formula, symmetry, system, functional, remark, result, measured
ScRhCuSi₂, I4̄m2, "neutral Si-on-Rh antisite defect, 25-atom cell", r2SCAN+rVV10, -, D(E) averaged from about 0.4 eV below to about 0.4 eV above EF 0.433 states/eV per atom, -
HfTa₂NbC₄, R3m, "(112̄0) surface plane, 7.9 Å film", r2SCAN meta-GGA, -, work function 3.67 eV, -
BaSrCa₂Zr₂Ti₂O₁₂, R3m, -, LAK, -, electron band mass 1.13 m_0, -
MgZnS2, P-4m2, "Cu substituting for Mg, 1 in 8", r2SCAN+D3(BJ)-ATM, -, M_tot per cell 1 μB; maximum site-projected spin moment 0.391 μB, -
Ga₃AlBAs₅, Cm, "Si atom occupying a Ga lattice site (site 2 of 3), 1 in 15", DFT-LDA, -, theoretical maximum gap around the Fermi energy 0.661 eV; theoretical E_gap (HOMO-LUMO) 0.000 eV, -
La₄Cu₈Ge₂SbP₅, Fmm2, -, DFT (PBEsol), -, ΔHf -0.72 eV per atom, -
Hf₂Ir₂Co₂InAl, P4̄m2, "Rh atom occupying a Co lattice site, 1 in 8", r2SCAN meta-GGA, -, substitutional energy -1.10 eV, -
Pu₄S₃OF₄, I4̄2m, -, HSE06 hybrid DFT, doubtful: it includes the strain energy of another functional's geometry, enthalpy of mixing ΔH_mix from the P4/nmm end members PuOF and PuSF 37.05 meV atom⁻¹, -
Na₅Cl₄Br, C2/m, "(010) surface plane, 4.0 Å film", DFT (PBEsol), -, ionization potential (IP) 6.36 eV, -
Ru₉Ir₅, P3m1, "Co atom occupying a Ru lattice site (site 4 of 9), 11.1% Co", PBEsol+SOC, doubtful, M_tot per cell 1.511 μB, -
Rb₂PdCl₄F₂, C2/m, -, r2SCAN+D3(BJ), -, theoretical maximum gap around the Fermi energy 1.521 eV; theoretical E_gap (HOMO-LUMO) 1.521 eV, -
In₃Te₄, R3̄m, "Rh atom occupying an In lattice site (site 2 of 2), 1 in 12", r2SCAN+rVV10, -, substitutional energy 0.24 eV, -
Sr₂Sc₂O₅, C2/m, "(010) surface plane, 8.2 Å film", BLYP, -, electron affinity 0.45 eV, -
La₄Pt, I4/m, "neutral La self-interstitial, 25-atom cell", DFT (PBEsol), -, D(E) averaged from about 0.4 eV below to about 0.4 eV above EF 1.190 states/eV per atom, -
NiCd₃, Pm3̄m, "Au atom occupying a Cd lattice site, 16.7% Au", DFT (PBEsol), doubtful, relative variation of the volume per atom -2.372 %, -
Zn5SeTe4, I-4m2, "(100) surface, 4.2 Å film", DFT-LDA, -, ionization potential (IP) 5.57 eV, -
YBiO3, R-3, "(0001) surface, 9.8 Å film", HSE06 hybrid DFT, -, ionization potential (IP) 6.91 eV, -
MgGaAs, C2, "(100) surface plane, 14.8 Å film", HSE06 hybrid DFT, -, theoretical band gap 0.48 eV, -
Y₂Co₂Ga, P4/mbm, "neutral missing Ga atom, 30-atom cell, from the pure elements", r2SCAN+rVV10, -, defect formation energy 2.48 eV, -
In₆GaSb₇, C2/m, "Hg atom occupying an In lattice site (site 1 of 3), 1 in 18", HSE06 hybrid DFT, doubtful: it includes the strain energy of another functional's geometry, substitutional energy 0.33 eV, -
TaMo, I4/mmm, "(110) surface plane, 14.4 Å film", BEEF-vdW, -, work function 4.24 eV, -
rutile VO₂, -, -, DFT (PBEsol), -, a-axis length 4.536 angstrom; unit-cell edge length c 2.802 angstrom, "a = 4.556, c = 2.86 Å (cell with a = b)"
V₄InC₂As, P6̄m2, -, PBEsol+DMFT, -, long-time d-shell moment in the paramagnet (maximum over sites) 0.193 μB; largest instantaneous d-shell magnetic moment 1.813 μB, -
ScPd₇Ge₂, -, "(100) surface slab, about 8 Å thick (on the ordered crystal's own axes)", DFT (PBEsol), -, work function 4.63 eV, -